Within r²SCAN + spin-orbit coupling, SbOF [Pnma] is found to have a r2SCAN E_g w/ SOC of 3.30 eV.
Mg5Pt4Zn4 [I4/m] was studied in DFT-r2SCAN, where its K_0 equals 98 GPa.
C6H16Cu2N2O12 [P-1] was studied in r²SCAN+rVV10, where its N 2p electron count per atom (filled states) equals 3.6, its occupied N 2p band centre relative to the VBM equals -4.22 eV, its H 1s electron count per atom (filled states) equals 0.4, its occupied H 1s band centre relative to the VBM equals -6.92 eV, its Cu 3d electron count per atom (filled states) equals 9.2 and its occupied Cu 3d band centre relative to the VBM equals -1.73 eV.
Within DFT-r2SCAN, La2Pt3AgAs4 [P-4m2] is found to have an average QTAIM atomic volume of La of 21.7 Å3, an average QTAIM atomic volume of Pt of 22.0 Å3, an average QTAIM atomic volume of Ag of 18.1 Å3 and an average QTAIM atomic volume of As of 18.6 Å3.